First-principles data

Calculations on trigonal AuNiSn<sub>2</sub> (P-3m1, No. 164) with PBE yield a density of states within about 0.2 eV of the Fermi level of 0.477 states/eV per atom and a mean Fermi velocity of 7.092 10⁵ m/s.

With PBE, we obtain for the monoclinic Ag<sub>2</sub>CuSn (100) surface (P2<sub>1</sub>/m, No. 11) (4.9 Å film) (remark: doubtful) a density of states within about 0.2 eV of the Fermi level of 0.368 states/eV per atom.

Calculations on the cubic GaMgNi<sub>2</sub> (110) surface (Fm-3m, No. 225) (6.2 Å film) with PBEsol yield a density of states within about 0.2 eV of the Fermi level of 0.581 states/eV per atom.

With rev-vdW-DF2, we obtain for monoclinic As<sub>2</sub>I<sub>2</sub>MoTa (Cm, No. 8) (remark: doubtful) a density of states within about 0.2 eV of the Fermi level of 0.378 states/eV per atom.

Calculations on the (0001) surface of hcp Pb (P63/mmc) (8.7 Å film) with PBE yield a density of states within about 0.2 eV of the Fermi level of 0.899 states/eV per atom.

With PBEsol, we obtain for the Heusler Co<sub>2</sub>FeGe (110) surface (4.0 Å film) a density of states within about 0.2 eV of the Fermi level of 0.882 states/eV per atom, a spin polarisation near the Fermi level of -43.19 % and a largest spin moment on one atom of 2.830 μB.

Calculations on the monoclinic AuIn<sub>2</sub>Sb<sub>2</sub> (001) surface (P2/c, No. 13) (11.4 Å film) with PBEsol yield a density of states within about 0.2 eV of the Fermi level of 0.344 states/eV per atom.

Calculations on the (110) surface of ZrAlC2 (P4/mmm) (4.6 Å film) with LDA yield a density of states within about 0.2 eV of the Fermi level of 0.362 states/eV per atom.

With r2SCAN, we obtain for the tetragonal Au<sub>2</sub>Ti (001) surface (I4/mmm, No. 139) (8.5 Å film) a density of states within about 0.2 eV of the Fermi level of 1.014 states/eV per atom, a spin polarisation near the Fermi level of 19.07 % and a largest spin moment on one atom of 0.537 μB.

With r2SCAN, we obtain for C16 NiZr<sub>2</sub> a density of states within about 0.2 eV of the Fermi level of 0.960 states/eV per atom.

With PBEsol+SOC, we obtain for a (100) film of AgAu<sub>5</sub> (about 14 Å thick ({111} on the underlying cubic axes), with Pt for the outermost Au) (remark: doubtful) a density of states within about 0.2 eV of the Fermi level of 0.646 states/eV per atom.

Calculations on NbSiC2 (R3m) with PBEsol yield a density of states within about 0.2 eV of the Fermi level of 0.458 states/eV per atom and a mean Fermi velocity of 3.427 10⁵ m/s.